Computed values

formula & symmetry & functional & result \\
\hline
Zr2FeCu3 & R-3m & EAM (force field) & Hill shear modulus 65.81 GPa; E$_{VRH}$ 171.8 GPa; elastic stiffness c11 259.3 GPa; elastic stiffness c12 107.2 GPa; elastic stiffness c13 89.52 GPa; elastic stiffness c33 238.3 GPa \\
cubic WO$_{3}$ & - & PET-MAD-S 1.6 (machine-learned potential) & Hill shear modulus 118.2 GPa; E$_{VRH}$ 301.0 GPa; elastic stiffness c11 576.0 GPa; elastic stiffness c12 42.86 GPa; elastic stiffness c44 63.73 GPa; Poisson's ratio (Voigt–Reuss–Hill average) 0.273 \\
rhombohedral InAlSe$_{3}$ & R32, No. 155 & SevenNet-l3i5 (machine-learned potential) & Hill shear modulus 18.13 GPa; E$_{VRH}$ 49.75 GPa; elastic stiffness c11 98.81 GPa; elastic stiffness c12 60.04 GPa; elastic stiffness c13 42.81 GPa; elastic stiffness c33 96.14 GPa \\
monoclinic Pd$_{2}$Ag$_{7}$Cu$_{3}$Sn$_{4}$ & Pm, No. 6 & PET-OMat-S (machine-learned potential) & Hill shear modulus 20.58 GPa; E$_{VRH}$ 57.15 GPa; Poisson's ratio (Voigt–Reuss–Hill average) 0.388; v$_{L}$ (polycrystal) 3.434 km s⁻¹; transverse elastic wave velocity in the polycrystal 1.467 km s⁻¹; Debye temperature Θ$_{D}$ from the average sound velocity 189.3 K \\